Calculated properties

rVV10 run on C10H10Cl2CdN6O2 [P-1], at 1 GPa finished: lowest q = 0 optical phonon frequency ν_opt (minus sign if imaginary) = 26.38 cm⁻¹
PET-OMat-S (machine-learned potential) run on Al2Au3GaTa3Zn3 [P-1] (remark: without LO-TO splitting) finished: ω_max(Γ) = 299 cm⁻¹
r²SCANh run on Cl4GeMn [C2/m] finished: computed E_g = 3.94 eV
PBEsol run on Ru2Co5Ni3 [P3m1] finished: atomic volume = 11.1 Å³/atom